Q: What does DFT-r2SCAN give for orthorhombic Ga<sub>4</sub>O<sub>2</sub>(BO<sub>4</sub>)(BO<sub>3</sub>) (#31)?
A: The bulk modulus K is 141 GPa.

Task: estimate the DFT-r2SCAN result for orthorhombic ThRh<sub>5</sub>As<sub>2</sub> (thorium rhodium arsenide) (#71).
Answer: bulk modulus K 197 GPa

Q: What does r2SCAN+rVV10 give for olivine-type Li<sub>2</sub>ZnBr<sub>4</sub>?
A: The bulk modulus K is 24 GPa.

Task: estimate the DFT-r2SCAN result for monoclinic Ti-Nb-Os compound Ti<sub>8</sub>Nb<sub>2</sub>Os (#12).
Answer: bulk modulus K 134 GPa

Task: estimate the DFT-r2SCAN result for tetragonal Li-Ba-Bi compound Li<sub>2</sub>BaBi<sub>2</sub> (#129).
Answer: bulk modulus K 31 GPa

Task: estimate the DFT-r2SCAN result for tetragonal Cr-Al compound CrAl<sub>3</sub> (#139).
Answer: bulk modulus K 101 GPa

Q: What does DFT-r2SCAN give for triclinic PtGa<sub>15</sub>Sn<sub>8</sub>O<sub>32</sub> (platinum gallium tin oxide) (#1)?
A: The bulk modulus K is 61 GPa.

Q: What does DFT-r2SCAN give for rhombohedral Sr<sub>6</sub>YRh(BO<sub>3</sub>)<sub>6</sub> (#148)?
A: The bulk modulus K is 92 GPa.

Task: estimate the DFT-r2SCAN result for orthorhombic Ta-W-Mo compound TaWMo (#42).
Answer: bulk modulus K 264 GPa

Q: What does DFT-r2SCAN give for tetragonal ZrSbH (#129)?
A: The bulk modulus K is 106 GPa.

Q: What does DFT-r2SCAN give for Li15Pb4 (I-43d)?
A: The bulk modulus K is 23 GPa.

Q: What does DFT-r2SCAN give for monoclinic Sr-Mg-Cu compound SrMg<sub>2</sub>Cu<sub>2</sub> (#12)?
A: The bulk modulus K is 40 GPa.